Relaxed structures from a DFT study of the Ga vacancy at the As core of the perfect 60° dislocation in GaAs (F-43m)

They can include metastable forms and reference structures, such as a clean host or a free molecule. Learned potentials proposed many of the starting structures, and made any amorphous part.

The defect in the dipole's cell (As288Ga287, charge -1), relaxed in r2SCAN:
575
Lattice="18.9511 -19.7375 -0.8986 22.6495 19.7375 0.508 0 0 16.0337" pbc="T T T"
As 24.811 -0.426 -0.215
As 23.016 -3.706 0.03
Ga 18.333 -2.913 0.032
Ga 25.318 -2.861 0.027
As 12.897 -0.525 -0.01
As 16.113 -3.813 0.14
As 20.647 -16.866 0.203
Ga 23.029 -16.027 0.194
As 23.191 -13.557 0.231
Ga 25.555 -12.758 0.245
As 25.606 -10.264 0.233
Ga 20.932 -9.459 0.225
As 20.878 -6.997 0.175
As 27.956 -6.902 0.213
Ga 16.287 -6.239 0.239
Ga 23.182 -6.17 0.152
As 30.335 -3.421 0.194
Ga 16.124 -16.048 0.261
As 16.279 -13.597 0.321
Ga 18.585 -12.756 0.262
As 18.631 -10.301 0.269
Ga 27.95 -9.421 0.274
Ga 30.299 -5.979 0.275
Ga 11.966 -2.907 0.325
Ga 14.08 -9.514 0.378
As 14.03 -7.102 0.376
As 11.785 -10.294 0.504
Ga 32.877 -2.732 0.493
Ga 9.559 -6.196 0.608
As 7.242 -6.966 0.709
As 9.664 -3.772 0.682
As 40.429 -0.442 0.657
As 33.499 -0.312 0.733
Ga 35.913 0.444 0.688
Ga 5.206 -2.839 0.846
As 36.457 2.866 0.832
Ga 8.256 0.314 0.908
As 5.781 -0.434 1.039
Ga 1.203 0.435 1.04
Ga 32.13 3.973 1.002
Ga 34.441 7.04 0.954
As 8.818 2.761 1.116
As 29.893 3.116 1.14
As 32.125 6.361 1.054
Ga 11.341 3.496 1.153
Ga 27.567 7.108 1.236
As 27.552 9.535 1.25
Ga 29.85 10.349 1.155
As 11.297 6.039 1.25
Ga 13.634 6.933 1.319
As 13.653 9.458 1.275
Ga 15.997 10.276 1.346
Ga 22.971 10.282 1.346
Ga 25.347 13.597 1.329
As 16.187 2.82 1.426
Ga 25.434 3.76 1.412
As 18.381 6.141 1.404
As 25.316 6.208 1.35
Ga 20.689 6.976 1.402
As 20.664 9.44 1.373
As 23.039 12.739 1.373
As 16.065 12.765 1.353
Ga 18.427 13.558 1.393
As 25.532 16.046 1.407
As 23.199 2.871 1.506
Ga 18.499 3.668 1.484
As 18.626 16.021 1.454
Ga 21.005 16.859 1.459
Ga 16.696 0.397 1.675
Ga 23.609 0.432 1.747
As 14.555 -0.739 1.79
As 21.356 -0.438 1.775
As 28.263 -0.347 1.783
Ga 21.798 -2.878 2.006
As 19.53 -3.729 2.054
As 26.601 -3.644 2.075
Ga 28.946 -2.759 2.128
Ga 30.26 0.912 2.068
Ga 19.54 -16.032 2.214
Ga 22.043 -12.737 2.236
As 22.096 -10.27 2.232
Ga 24.425 -9.448 2.228
As 17.435 -7.042 2.249
As 24.39 -6.97 2.172
Ga 19.706 -6.184 2.177
Ga 26.715 -6.124 2.194
Ga 15.029 -3.102 2.223
As 17.201 -16.893 2.252
As 19.713 -13.574 2.259
Ga 15.184 -12.748 2.34
As 29.113 -10.297 2.297
Ga 17.493 -9.484 2.282
As 31.475 -6.874 2.31
As 15.207 -10.318 2.372
Ga 12.896 -6.323 2.404
As 12.804 -3.926 2.381
Ga 10.635 -9.505 2.521
Ga 33.855 -6.116 2.452
As 34.016 -3.631 2.504
As 10.617 -7.104 2.578
Ga 36.455 -2.862 2.565
Ga 6.105 -6.178 2.732
Ga 8.535 -3.042 2.738
As 36.969 -0.433 2.681
Ga 39.355 0.412 2.67
As 6.222 -3.75 2.818
Ga 32.565 0.734 2.78
Ga 35.457 3.787 2.856
As 35.536 6.208 2.937
As 9.108 -0.677 3.026
As 2.295 -0.419 3.027
Ga 4.692 0.431 3.031
As 33.164 3.09 2.975
As 5.211 2.866 3.092
Ga 7.658 3.626 3.108
Ga 30.99 7.128 3.078
As 30.965 9.529 3.136
Ga 28.749 3.915 3.161
As 7.757 6.123 3.156
As 28.712 6.323 3.221
Ga 10.131 6.91 3.231
As 12.659 2.709 3.261
As 14.867 6.117 3.347
As 24.119 9.465 3.341
Ga 12.484 10.33 3.258
Ga 26.403 10.323 3.268
As 26.452 12.758 3.314
As 26.586 2.925 3.422
Ga 14.973 3.621 3.418
As 21.873 6.164 3.41
Ga 17.19 6.963 3.396
Ga 24.153 7.016 3.357
As 17.175 9.444 3.359
Ga 19.505 10.264 3.377
As 19.577 12.73 3.393
Ga 21.909 13.564 3.386
Ga 24.453 16.89 3.423
Ga 13.175 0.258 3.527
As 19.74 2.857 3.519
Ga 22.016 3.707 3.492
As 22.112 16.02 3.45
Ga 20.145 0.412 3.738
Ga 27.033 0.51 3.735
As 17.887 -0.453 3.755
As 24.813 -0.422 3.795
As 23.017 -3.701 4.04
Ga 18.369 -2.884 4.044
Ga 25.319 -2.857 4.035
As 20.651 -16.867 4.208
Ga 23.032 -16.029 4.2
As 23.191 -13.559 4.239
As 25.607 -10.266 4.241
Ga 20.932 -9.458 4.235
As 20.881 -6.996 4.187
As 27.956 -6.904 4.221
Ga 23.184 -6.166 4.161
As 16.174 -3.832 4.219
As 30.335 -3.422 4.203
Ga 16.123 -16.049 4.269
As 16.278 -13.597 4.329
Ga 18.583 -12.755 4.271
Ga 25.554 -12.761 4.254
As 18.631 -10.301 4.282
Ga 27.951 -9.424 4.281
Ga 16.3 -6.261 4.278
Ga 30.299 -5.98 4.284
Ga 14.078 -9.506 4.393
As 14.032 -7.09 4.402
Ga 11.683 -3.065 4.379
As 11.165 -0.693 4.375
As 11.782 -10.281 4.505
Ga 32.876 -2.733 4.502
Ga 9.486 -6.355 4.616
As 7.172 -7.038 4.719
As 9.485 -3.973 4.721
As 40.437 -0.444 4.66
As 33.497 -0.312 4.741
Ga 35.91 0.444 4.696
As 36.456 2.865 4.84
Ga 5.213 -2.85 4.85
As 5.743 -0.433 5.05
Ga 8.175 0.347 5.023
Ga 1.216 0.433 5.036
Ga 32.129 3.978 5.01
Ga 34.439 7.05 4.96
As 8.829 2.762 5.127
As 29.892 3.119 5.147
As 32.124 6.366 5.06
Ga 11.366 3.443 5.247
As 11.312 6.005 5.249
Ga 27.555 7.085 5.244
Ga 29.817 10.294 5.165
Ga 13.645 6.922 5.329
As 13.654 9.449 5.282
As 27.524 9.504 5.259
Ga 25.35 13.596 5.334
Ga 25.429 3.752 5.42
As 18.396 6.156 5.416
As 25.305 6.196 5.359
Ga 20.701 6.986 5.411
As 20.67 9.448 5.381
Ga 15.998 10.273 5.354
Ga 22.976 10.286 5.353
As 23.041 12.742 5.38
As 16.065 12.763 5.36
Ga 18.428 13.557 5.4
As 25.535 16.045 5.407
As 16.244 2.836 5.477
As 23.193 2.868 5.514
Ga 18.542 3.689 5.505
As 18.627 16.02 5.461
Ga 21.007 16.859 5.464
As 14.464 -0.545 5.641
Ga 16.685 0.393 5.723
As 21.354 -0.437 5.786
As 28.259 -0.344 5.796
Ga 23.607 0.431 5.756
Ga 21.807 -2.875 6.023
As 19.54 -3.719 6.071
As 26.601 -3.639 6.082
Ga 14.943 -2.941 6.137
Ga 28.946 -2.756 6.136
Ga 30.257 0.916 6.081
Ga 19.539 -16.034 6.219
Ga 22.041 -12.736 6.242
As 22.097 -10.269 6.239
Ga 24.424 -9.445 6.233
As 24.391 -6.967 6.179
Ga 19.711 -6.176 6.186
Ga 26.714 -6.118 6.199
As 17.201 -16.896 6.257
As 19.713 -13.576 6.265
Ga 15.184 -12.749 6.348
As 29.115 -10.308 6.299
Ga 17.496 -9.489 6.3
As 17.445 -7.048 6.278
As 31.476 -6.878 6.317
As 15.209 -10.319 6.38
Ga 12.882 -6.282 6.413
As 12.759 -3.87 6.39
Ga 10.64 -9.516 6.538
Ga 33.855 -6.119 6.461
As 34.016 -3.633 6.511
As 10.617 -7.118 6.596
Ga 36.456 -2.864 6.572
Ga 6.086 -6.196 6.75
As 36.969 -0.434 6.687
Ga 39.355 0.41 6.671
As 6.179 -3.765 6.844
Ga 8.485 -3.079 6.776
Ga 32.565 0.736 6.788
Ga 35.457 3.79 6.863
As 35.535 6.212 6.943
As 2.288 -0.418 7.035
As 33.163 3.092 6.982
As 9.074 -0.711 7.075
Ga 4.675 0.433 7.056
As 5.21 2.865 7.1
Ga 7.661 3.622 7.135
Ga 30.99 7.123 7.09
As 30.964 9.523 7.147
Ga 28.747 3.911 7.171
As 7.758 6.118 7.163
As 28.71 6.318 7.231
Ga 10.138 6.894 7.233
As 12.658 2.711 7.322
Ga 12.485 10.324 7.265
Ga 26.395 10.314 7.28
As 26.436 12.748 7.326
As 26.582 2.923 7.432
Ga 14.977 3.636 7.437
As 14.869 6.126 7.364
As 21.873 6.165 7.421
Ga 17.195 6.967 7.407
Ga 24.152 7.013 7.368
As 17.176 9.447 7.369
As 24.112 9.461 7.352
Ga 19.506 10.265 7.386
As 19.577 12.73 7.402
Ga 21.91 13.564 7.394
Ga 24.455 16.887 7.428
Ga 13.153 0.248 7.519
As 19.751 2.86 7.54
Ga 22.023 3.709 7.506
As 22.113 16.02 7.456
Ga 27.023 0.508 7.747
As 17.895 -0.445 7.78
As 24.801 -0.423 7.811
Ga 20.151 0.415 7.754
Ga 18.342 -2.879 8.046
Ga 25.321 -2.857 8.047
As 23.021 -3.701 8.054
As 20.646 -16.869 8.213
Ga 23.025 -16.025 8.207
As 23.189 -13.557 8.242
As 25.607 -10.262 8.243
Ga 20.935 -9.457 8.244
As 20.884 -6.994 8.197
As 27.956 -6.898 8.222
Ga 23.186 -6.166 8.171
As 16.108 -3.755 8.155
As 30.336 -3.42 8.209
Ga 16.125 -16.053 8.275
As 16.281 -13.603 8.335
Ga 18.587 -12.762 8.281
Ga 25.552 -12.756 8.26
As 18.637 -10.309 8.292
Ga 27.949 -9.415 8.278
Ga 16.274 -6.201 8.262
Ga 30.301 -5.978 8.289
Ga 14.077 -9.501 8.393
As 14.024 -7.081 8.396
Ga 11.654 -3.037 8.414
As 11.14 -0.663 8.429
As 11.785 -10.288 8.521
Ga 32.878 -2.731 8.509
Ga 9.48 -6.361 8.63
As 7.166 -7.044 8.733
As 9.472 -3.98 8.748
As 40.428 -0.445 8.666
As 33.5 -0.31 8.748
Ga 35.913 0.445 8.703
As 36.456 2.867 8.847
Ga 5.184 -2.853 8.878
Ga 1.199 0.433 9.042
Ga 32.129 3.975 9.019
Ga 34.441 7.044 8.971
As 5.718 -0.438 9.07
Ga 8.155 0.324 9.079
As 32.126 6.363 9.071
As 8.814 2.75 9.15
As 29.893 3.116 9.156
Ga 29.813 10.288 9.174
Ga 11.34 3.462 9.285
As 11.302 6.019 9.264
Ga 13.64 6.925 9.346
Ga 27.552 7.08 9.254
As 13.653 9.452 9.292
As 27.52 9.5 9.269
Ga 25.339 13.591 9.348
Ga 25.426 3.747 9.433
As 18.391 6.154 9.429
As 25.302 6.192 9.37
Ga 20.697 6.983 9.421
As 20.665 9.445 9.392
Ga 15.998 10.273 9.366
Ga 22.97 10.282 9.364
As 23.033 12.738 9.391
As 16.066 12.763 9.369
Ga 18.429 13.556 9.41
As 25.515 16.04 9.423
As 16.232 2.836 9.493
As 23.19 2.865 9.53
Ga 18.532 3.687 9.517
As 18.629 16.02 9.469
Ga 21.009 16.857 9.472
As 14.445 -0.532 9.689
Ga 16.672 0.392 9.743
As 21.327 -0.437 9.815
As 28.263 -0.348 9.799
Ga 23.588 0.427 9.775
Ga 21.793 -2.875 10.026
As 19.524 -3.717 10.07
As 26.604 -3.644 10.092
Ga 14.937 -2.932 10.143
Ga 28.948 -2.759 10.145
Ga 30.261 0.912 10.084
Ga 19.542 -16.038 10.229
As 22.1 -10.272 10.247
Ga 24.427 -9.447 10.242
As 24.393 -6.97 10.187
Ga 19.703 -6.174 10.191
Ga 26.717 -6.124 10.208
As 17.202 -16.896 10.267
As 19.717 -13.58 10.276
Ga 22.045 -12.74 10.252
As 29.109 -10.278 10.297
Ga 17.492 -9.479 10.293
As 17.432 -7.033 10.255
As 31.477 -6.869 10.324
Ga 15.186 -12.753 10.351
As 15.21 -10.324 10.376
Ga 12.882 -6.297 10.414
As 12.766 -3.889 10.382
Ga 33.857 -6.114 10.468
As 34.018 -3.629 10.519
Ga 10.639 -9.517 10.55
As 10.615 -7.121 10.609
Ga 36.458 -2.862 10.58
As 36.972 -0.432 10.695
Ga 39.359 0.41 10.684
Ga 6.079 -6.199 10.763
Ga 8.469 -3.085 10.804
Ga 32.566 0.735 10.796
As 6.165 -3.772 10.861
Ga 35.458 3.788 10.872
As 2.261 -0.418 11.041
As 33.164 3.091 10.992
As 35.536 6.21 10.954
As 8.996 -0.716 11.143
Ga 4.632 0.445 11.058
As 5.196 2.87 11.104
Ga 30.99 7.121 11.099
Ga 7.644 3.631 11.154
Ga 28.749 3.91 11.18
As 7.751 6.13 11.164
As 28.71 6.317 11.24
Ga 10.119 6.939 11.232
As 30.963 9.521 11.156
Ga 12.484 10.337 11.272
Ga 26.39 10.309 11.29
As 26.43 12.743 11.337
As 12.61 2.757 11.359
As 26.585 2.921 11.441
As 14.859 6.121 11.379
As 21.865 6.156 11.432
Ga 17.185 6.961 11.42
Ga 24.145 7.007 11.378
As 17.173 9.443 11.38
As 24.107 9.455 11.361
Ga 19.503 10.261 11.397
As 19.575 12.728 11.413
Ga 21.907 13.562 11.407
Ga 24.447 16.885 11.447
Ga 13.06 0.296 11.509
Ga 14.95 3.625 11.452
Ga 22.007 3.698 11.519
As 22.107 16.018 11.469
As 19.729 2.852 11.555
As 17.811 -0.451 11.838
As 24.812 -0.427 11.811
Ga 20.09 0.404 11.784
Ga 27.031 0.506 11.751
As 16.121 -3.788 12.137
As 23.014 -3.705 12.057
Ga 18.335 -2.88 12.05
Ga 25.317 -2.862 12.053
As 20.647 -16.869 12.227
Ga 23.027 -16.03 12.221
Ga 20.933 -9.459 12.249
As 20.881 -6.997 12.199
As 27.957 -6.901 12.236
Ga 23.184 -6.169 12.176
As 30.337 -3.421 12.219
Ga 16.125 -16.05 12.285
As 16.28 -13.598 12.343
As 23.192 -13.56 12.255
Ga 18.586 -12.757 12.285
Ga 25.556 -12.757 12.27
As 18.632 -10.302 12.291
As 25.608 -10.264 12.256
Ga 27.95 -9.42 12.294
Ga 16.279 -6.226 12.259
Ga 30.301 -5.978 12.3
Ga 14.081 -9.521 12.394
As 14.033 -7.11 12.387
Ga 11.653 -3.071 12.392
As 11.113 -0.706 12.409
As 11.783 -10.288 12.533
Ga 32.879 -2.732 12.518
Ga 9.481 -6.35 12.643
As 7.17 -7.042 12.741
As 40.432 -0.444 12.682
Ga 35.914 0.444 12.712
As 9.464 -3.974 12.775
As 33.5 -0.311 12.757
Ga 5.189 -2.847 12.901
As 36.458 2.866 12.855
Ga 32.13 3.975 13.029
Ga 34.439 7.045 12.981
As 5.661 -0.424 13.06
Ga 1.207 0.433 13.065
As 8.79 2.745 13.139
As 32.124 6.363 13.081
Ga 8.07 0.293 13.179
As 29.893 3.117 13.167
As 11.279 6.079 13.245
Ga 29.813 10.291 13.182
Ga 11.301 3.55 13.343
Ga 27.553 7.082 13.261
As 13.652 9.464 13.297
As 27.521 9.501 13.277
Ga 25.428 3.748 13.439
As 18.375 6.132 13.439
As 25.303 6.193 13.377
Ga 13.626 6.942 13.353
Ga 20.684 6.969 13.431
As 20.661 9.435 13.401
Ga 15.996 10.279 13.374
Ga 22.968 10.278 13.375
As 23.034 12.734 13.402
As 16.066 12.767 13.378
Ga 18.427 13.558 13.419
Ga 25.341 13.592 13.362
As 25.519 16.04 13.439
As 16.173 2.805 13.521
As 23.193 2.862 13.535
Ga 18.487 3.656 13.53
As 18.627 16.022 13.479
Ga 21.006 16.859 13.485
As 21.352 -0.445 13.799
As 28.264 -0.347 13.808
Ga 16.528 0.346 13.832
Ga 23.604 0.425 13.77
As 14.281 -0.67 13.892
Ga 21.791 -2.884 14.034
As 19.519 -3.726 14.074
As 26.602 -3.644 14.1
Ga 14.956 -3.024 14.133
Ga 30.261 0.912 14.094
Ga 19.54 -16.033 14.24
As 24.39 -6.97 14.196
Ga 19.704 -6.181 14.195
Ga 26.715 -6.124 14.218
Ga 28.947 -2.759 14.153
As 17.202 -16.893 14.277
As 19.714 -13.575 14.283
Ga 22.044 -12.738 14.261
As 22.097 -10.271 14.256
As 29.111 -10.289 14.32
Ga 17.493 -9.483 14.301
Ga 24.426 -9.448 14.252
As 17.434 -7.041 14.262
As 31.476 -6.871 14.335
As 12.785 -3.978 14.334
Ga 15.186 -12.75 14.363
As 15.209 -10.321 14.39
Ga 12.88 -6.363 14.406
Ga 33.855 -6.115 14.478
As 34.017 -3.63 14.529
Ga 10.63 -9.52 14.564
As 10.606 -7.125 14.622
Ga 36.456 -2.862 14.59
As 36.97 -0.432 14.706
Ga 39.357 0.412 14.695
Ga 6.107 -6.163 14.769
Ga 8.518 -2.896 14.796
Ga 32.567 0.734 14.805
As 6.237 -3.737 14.866
Ga 35.459 3.787 14.881
As 9.33 -0.622 15.014
As 33.165 3.089 15
As 35.537 6.207 14.961
As 2.276 -0.418 15.066
Ga 4.661 0.434 15.095
As 5.203 2.867 15.121
Ga 7.655 3.629 15.138
Ga 30.987 7.121 15.109
Ga 28.748 3.912 15.189
As 7.755 6.127 15.18
As 28.709 6.318 15.248
As 30.96 9.521 15.164
As 12.512 2.602 15.258
Ga 10.129 6.922 15.252
Ga 12.484 10.334 15.284
Ga 26.402 10.325 15.299
As 26.455 12.76 15.346
As 26.584 2.922 15.449
Ga 14.782 3.601 15.419
As 14.841 6.111 15.375
As 21.87 6.161 15.438
Ga 17.167 6.953 15.423
Ga 24.151 7.015 15.385
As 17.169 9.439 15.385
As 24.118 9.464 15.37
Ga 19.498 10.26 15.404
As 19.574 12.727 15.42
Ga 21.905 13.562 15.415
Ga 22.014 3.704 15.521
As 22.107 16.018 15.479
Ga 24.446 16.888 15.458
As 19.739 2.85 15.551
As 17.905 -0.477 15.782
Ga 20.151 0.409 15.76
Ga 27.03 0.507 15.76
